Calculated properties

compound & space group & method & result \\
\hline
SrPaMoO$_{6}$ & P$\bar{3}$1c, trigonal & r2SCAN & electron density of states mass 2.3 m_e; effective density of conduction states at 300 K 8.5e+19 per cm³; distance to the next conduction band of its spin 0.00 eV; distance to the conduction bottom of the other spin 0.37 eV; hole mass 15 m_e; hole density of states mass 13 m_e \\
Na$_{14}$Mg$_{2}$S$_{9}$ & P$\bar{3}$, trigonal & r2SCAN & electron density of states mass 0.33 m_e; effective density of conduction states at 300 K 4.7e+18 per cm³; distance to the next conduction band 1.36 eV; hole mass 5.9 m_e; hole density of states mass 7.5 m_e; effective density of valence states at 300 K 5.2e+20 per cm³ \\
C$_{8}$H$_{12}$N$_{2}$O$_{5}$ & P$\bar{1}$, triclinic & r2SCAN+rVV10 & electron density of states mass 16 m_e; effective density of conduction states at 300 K 1.5e+21 per cm³; distance to the next conduction band 0.01 eV; hole mass 15 m_e; hole density of states mass 10 m_e; effective density of valence states at 300 K 8.5e+20 per cm³ \\
Np(OH)2Cl & P21/m & r2SCAN & electron density of states mass 23 m_e; effective density of conduction states at 300 K 2.8e+21 per cm³; distance to the next conduction band of its spin 0.01 eV; hole density of states mass 23 m_e; effective density of valence states at 300 K 2.9e+21 per cm³; distance to the next valence band of its spin 0.02 eV \\
CsPH$_{2}$Cl$_{8}$ & P$\bar{1}$, triclinic & r2SCAN+rVV10 & electron density of states mass 2.5 m_e; effective density of conduction states at 300 K 9.8e+19 per cm³; distance to the next conduction band 3.33 eV; hole mass 9.3 m_e; hole density of states mass 9.0 m_e; effective density of valence states at 300 K 6.7e+20 per cm³ \\
CsRbRuO$_{4}$ & P2$_{1}$/m, monoclinic & r2SCAN & electron density of states mass 16 m_e; effective density of conduction states at 300 K 1.6e+21 per cm³; distance to the next conduction band of its spin 0.01 eV; hole density of states mass 23 m_e; effective density of valence states at 300 K 2.8e+21 per cm³; distance to the next valence band of its spin 0.00 eV \\
Cs$_{3}$FeF$_{6}$ & Fm$\bar{3}$m, cubic & r2SCAN+U & electron density of states mass 40 m_e; effective density of conduction states at 300 K 6.3e+21 per cm³; distance to the next conduction band of its spin 0.00 eV; hole density of states mass 30 m_e; effective density of valence states at 300 K 4.1e+21 per cm³; distance to the next valence band of its spin 0.00 eV \\
K$_{2}$CaZn$_{2}$O$_{4}$ & C2/m, monoclinic & r2SCAN & electron density of states mass 0.39 m_e; effective density of conduction states at 300 K 6.1e+18 per cm³; distance to the next conduction band 3.10 eV; hole mass 3.0 m_e; hole density of states mass 8.7 m_e; effective density of valence states at 300 K 6.5e+20 per cm³ \\
Fr2PaI6 & Fm-3m & r2SCAN+rVV10 & electron density of states mass 11 m_e; effective density of conduction states at 300 K 8.9e+20 per cm³; distance to the next conduction band of its spin 0.00 eV; hole density of states mass 19 m_e; effective density of valence states at 300 K 2.1e+21 per cm³; distance to the next valence band of its spin 1.45 eV \\
Pb$_{2}$CuUS$_{5}$ & Cmc2$_{1}$, orthorhombic & r2SCAN & electron density of states mass 9.1 m_e; effective density of conduction states at 300 K 6.9e+20 per cm³; distance to the next conduction band of its spin 0.00 eV; hole mass 1.4 m_e; hole density of states mass 1.9 m_e; effective density of valence states at 300 K 6.6e+19 per cm³ \\
Cs$_{2}$NaNpBr$_{6}$ & Fm$\bar{3}$m, cubic & r2SCAN+rVV10 & electron density of states mass 21 m_e; effective density of conduction states at 300 K 2.4e+21 per cm³; distance to the next conduction band of its spin 0.00 eV; distance to the conduction bottom of the other spin 0.83 eV; hole mass 9.7 m_e; hole density of states mass 12 m_e \\
Ba$_{3}$In$_{2}$NpO$_{9}$ & P$\bar{3}$m1, trigonal & r2SCAN & electron density of states mass 17 m_e; effective density of conduction states at 300 K 1.8e+21 per cm³; distance to the next conduction band of its spin 0.00 eV; hole mass 6.3 m_e; hole density of states mass 7.5 m_e; effective density of valence states at 300 K 5.1e+20 per cm³ \\
C$_{14}$H$_{11}$N$_{3}$S & C2, monoclinic & r2SCAN+rVV10 & electron density of states mass 4.0 m_e; effective density of conduction states at 300 K 2e+20 per cm³; distance to the next conduction band 0.02 eV; hole mass 38 m_e; hole density of states mass 13 m_e; effective density of valence states at 300 K 1.2e+21 per cm³ \\
K2Tb2ZrSe6 & C2/m & r2SCAN+rVV10 & electron density of states mass 1.2 m_e; effective density of conduction states at 300 K 3.2e+19 per cm³; distance to the next conduction band 0.27 eV; hole mass 0.65 m_e; hole density of states mass 1.3 m_e; effective density of valence states at 300 K 3.6e+19 per cm³ \\
KPmIn$_{2}$I$_{6}$ & R3, rhombohedral & r2SCAN+rVV10 & electron density of states mass 4.6 m_e; effective density of conduction states at 300 K 2.5e+20 per cm³; distance to the next conduction band 0.00 eV; hole mass 1.0 m_e; hole density of states mass 1.0 m_e; effective density of valence states at 300 K 2.5e+19 per cm³ \\
SrGeOsO$_{6}$ & C2, monoclinic & r2SCAN & electron density of states mass 16 m_e; effective density of conduction states at 300 K 1.6e+21 per cm³; distance to the next conduction band of its spin 0.00 eV; hole mass 14 m_e; hole density of states mass 13 m_e; effective density of valence states at 300 K 1.2e+21 per cm³ \\